- CsSrBr3 (space group P4/mbm): r2SCAN+rVV10 ρ_calc 3.83 g/cc, energy above the convex hull of competing phases 23 meV per atom, atomisation energy per atom 3.71 eV atom⁻¹
- CsCa4Bi3 (space group P4/mmm): GGA-PBE ρ_calc 4.31 g/cc, energy above the convex hull of competing phases 91 meV per atom, atomisation energy per atom 2.72 eV atom⁻¹
- cubic HfPd3 (space group Pm-3m, cubic): r²SCAN calculated energy band gap 0.00 eV
- rhombohedral Zn(ClO4)2 (space group R-3, rhombohedral): r2SCAN+rVV10 shear modulus 21 GPa, E-modulus 48 GPa
- monoclinic LiNiF4 (space group C2/m, monoclinic): r2SCAN+U net spin moment 0.00 μB/atom
- orthorhombic CaPtIn4 (space group Cmcm, orthorhombic): GGA-PBE E_form -0.48 eV atom⁻¹
- monoclinic AgNO3 (lunar caustic) (space group P2_1/m, monoclinic): r2SCAN, from the elastic constants polycrystalline P-wave velocity VP 2.83 km/s, polycrystalline transverse sound velocity 1.15 km/s, ΘD (elastic) 138 K
- Pt2Be (space group Cmcm): GGA-PBEsol cell volume per atom 12.6 Å³/atom